Computed values

We ran HSE06+BSE on La2MoO6 [I-42m] (at 6 GPa) and found that its R(589 nm) is 13.20 % and its optical constant n at 589 nm is 2.141.

We ran optB88-vdW on C8H4As2 [P21/c, #14] and found that its directionally averaged hole effective mass (harmonic mean) is 1.198 mₑ.